Simulation summary

Q: What does HSE give for N in an interstitial position in cubic indium(III) oxide (charge +2, spin 1/2, about C1 symmetry, nucleus: In with 6 O at 2.10 to 2.27 Å, 2.85 Å from the atom with the most spin)?
A: The ¹¹⁵In nuclear quadrupole coupling constant is 215 MHz, the η_EFG is 0.06, the ∫(ρ↑ − ρ↓) dV over the atom's Voronoi cell is 0.004 electrons, the l = 0 projected spin population in the atom's PAW sphere is 0.002 electrons, the p contribution to the site's PAW-sphere spin magnetisation is 0.001 electrons and the d-orbital spin population in the atom's PAW sphere is 0.001 electrons.